First-principles data

Q: What does r²SCAN+rVV10//rev-vdW-DF2 give for the reaction Ru(Me-amd)2(CO)2* → Ru(Me-amd)(CO)2* + Me-amd* on Al-terminated RuAl(100) precovered with 4.3 C2H5 per nm² (1.61 nm² cell, Me-amd: N,N'-dimethylacetamidinate) (remark: the same calculation in rev-vdW-DF2 missed its lab check on clean surfaces' barriers; the barrier may be too high, as the path starts above the reactants' lowest state; only an estimate, as no saddle converged; it binds differently on the clean surface; the clean surface's value is doubtful)?
A: The ETS(covered) − ETS(clean), both relative to the gas phase is 1.89 eV.

Q: What does rev-vdW-DF2 give for interstitially dissolved carbon just under the stepped (101̄5) face of ruthenium (C coverage of 1.0 atoms/nm², most favorable site 2.15 to 4.3 Å beneath the surface)?
A: The z(C) − z(top atoms of clean surface) is -3.56 angstrom, the distance between C and the closest Ru atom is 2.00 angstrom and the Bader net atomic charge Q(C) is -0.79 e.

Task: estimate the r2SCAN result for He bound to the Al vacancy in AlIr in Pm3̄m (8 Ir and 6 Al around the helium atom) (remark: the real crystal is probably full of vacancies, unlike this ideal one; rough, from a coarse k-mesh).
Answer: V_rel -4.0 Å³

Task: estimate the r2SCAN result for Au diffusing by the vacancy mechanism in AlOs in Pm3̄m (substitutional on the Os site, paired with V_Os) (remark: this method missed its lab check; an upper bound).
Answer: activation energy for diffusion with a frozen-in vacancy concentration 2.88 eV

Q: What does HSE06 on r²SCAN geometries give for an O atom (bonded to 1 In, 1 Ga and 2 Zn; 2.72 Å from the defect) at an O vacancy (charge 0; the missing O was bonded to 2 In, 1 Ga and 1 Zn; nearest metals In at 2.3 Å, In at 2.4 Å, Zn at 2.5 Å, Ga at 3.0 Å and Zn at 3.2 Å) in amorphous In-Ga-Zn-O (In:Ga:Zn = 2:1:3) (remark: such values missed their lab check; a learned potential made the glass; the sign means little, as η is near 1)?
A: The ¹⁷O quadrupolar coupling constant C_Q is -2.60 MHz.

Task: estimate the r²SCAN (VASP) result for substitutional V on the C site at the (111) intrinsic stacking fault in C in Fd3̄m (charge state +1).
Answer: vanadium Bader net charge at the nearest site to the fault plane 1.5 e, minimum V–C separation for the site nearest the fault plane 1.768 angstrom, off-site shift Δr(V) at the site closest to the fault 0.56 angstrom, Bader charge of V far from the fault 1.5 e, shortest V–C bond length far from the fault 1.758 angstrom and distance of the V atom from its ideal site in the bulk-like region far from the fault 0.54 angstrom

Task: estimate the optB88-vdW//rev-vdW-DF2 result for the surface reaction CH₃CH₂CH_ads → CH₃CH₂C_ads + H_ads on single-crystal Rh(100) (remark: the same calculation in rev-vdW-DF2 missed its lab check).
Answer: activation energy from the adsorbed reactant 0.10 eV

Task: estimate the rev-vdW-DF2//r²SCAN+rVV10 result for the reaction O-H* + O-SiH(NMe2)2* → (O)2SiH(NMe2)* + HNMe2 (later ligand exchange; following O-H* + SiH(NMe2)3 → O-SiH(NMe2)2* + HNMe2; the grafted Si is bonded to one O of the surface) on hydroxylated monoclinic HfO₂(1̄11) surface bearing 2.3 terminal OH and 2.3 bridging OH per nm² (1.31 nm² supercell) (remark: r2SCAN+rVV10 missed its lab check on barriers; a higher saddle may lie on the way; other bonds change too; the by-product is still bonded).
Answer: Ea,rev (from adsorbed products) 0.15 eV

Task: estimate the HSE06-D3(BJ)//r²SCAN+rVV10 result for the reaction Zr* + 4 F* + NMe3(g) → ZrF4(NMe3)(g) at the added Zr atom (originally bonded to 6 F) on β-ZrF₄(100) with one added ZrF₄ unit (1.54 nm² surface cell) (remark: not checked against measurements).
Answer: net reaction energy per atom removed 0.52 eV

Q: What does transition-state theory on r²SCAN+rVV10 give for the reaction O-SiH2(NEt2)* + O3 → O-SiH2(NEtCHMe-OOOH)* (oxidant's insertion; following O-H* + SiH2(NEt2)2 → O-SiH2(NEt2)* + HNEt2; the grafted Si is bonded to one O of the surface) on alpha-cristobalite SiO₂ (101) surface, single silanol coverage 4.9 /nm² (1.63 nm² surface cell) (remark: not checked against measurements; one determinant describes ozone poorly; other bonds change too)?
A: The log₁₀ of the rate of crossing the barrier from the gas, per free site, in s⁻¹, at p = 1 Torr and T = 300 °C is 4.3 and the log₁₀ of the rate of crossing the barrier from the gas, per free site, in s⁻¹, at p = 1 Torr and T = 400 °C is 3.9.

Q: What does PBEsol on rescaled r²SCAN geometries give for a freestanding 0.82-nm-diameter nanowire oriented along the [0001] direction of Al₃Ir in P6₃/mmc (Al₂₀Ir₇ per period, 27 atoms in total) (remark: this method missed its lab check on elements' work functions; partly reconstructed from the ideal cut)?
A: The work function Φ is 4.36 eV.

Q: What does r²SCAN + Landauer transport give for the Mn-doped Σ7 (321)[1̄11] symmetric tilt grain boundary of bcc Mo (substitutional (Mo replaced), solute loading 5.38 atoms per nm²) (remark: this method missed its lab check on pure metals' clean boundaries; the solute changed the boundary's structure; the functionals differ widely on the added resistance; what a magnetic solute adds depends strongly on the functional; the functionals differ on the solute's moment; may not be converged)?
A: The spin-up specific resistance is 2.00 fΩ m² and the RA_↓ is 1.96 fΩ m².

Q: What does r2SCAN give for interstitial Ti in Si-rich a-SiN:H (13 at.% H) (q = +2 e, Fermi level in mid-gap, arithmetic mean over the global-minimum sites of the cells) (remark: not checked against measurements; the glass is a bond-switching model)?
A: The solution energy relative to bulk Ti is 1.56 eV and the solution energy relative to a free titanium atom is -3.08 eV.

Q: What does rev-vdW-DF2 give for an ordered monolayer of the thiol C11H22S (R-SH → RS* + ½ H2, R = undec-10-enyl) on bare (110)-oriented tantalum surface (molecular coverage 5.21 nm⁻², 2 per periodic cell)?
A: The n(gauche) for the tail bonds is 0 per cell, the average number of bonds anchoring the adsorbate to the surface is 4 per molecule and the bond length ⟨r(S_mol–Ta_surf)⟩ is 2.63 angstrom.

Task: estimate the DD-PBE0 on HSE06 geometries result for vanadium (V, which isn't a vacancy) on Ti's site in tetragonal SrTiO3 in I4/mcm (charge -1, spin 1, about C1 symmetry, nucleus: V with 6 O at 1.96 to 2.03 Å, part of the defect and with the most spin) (remark: some of the distortion may be the host's own).
Answer: N↑ − N↓ in the atom's Voronoi cell 1.686 electrons

Task: estimate the HSE06 on r²SCAN geometries result for an O atom (bonded to 3 In and 1 Ga at 1.93 to 2.24 Å) in amorphous In-Ga-Zn-O (In:Ga:Zn = 4:1:1) (defect-free, melt-quenched sample 5) (remark: such values missed their lab check; a learned potential made the glass; the sign means little, as η is near 1).
Answer: ¹⁷O quadrupolar coupling constant C_Q 1.80 MHz